When K incorporated on the Ga sublattice (KGa) in GaN (charge 0, spin 1, about Cs symmetry, nucleus: Ga with 4 N at 1.93 to 1.94 Å, 1.94 Å from the atom with the most spin, mean of 2 alike) is calculated with PBEsol on HSE06 geometries, the nuclear quadrupole coupling constant (NQCC) of gallium-69 is 13.5 MHz and the atomic spin population (Voronoi partitioning) is -0.004 electrons.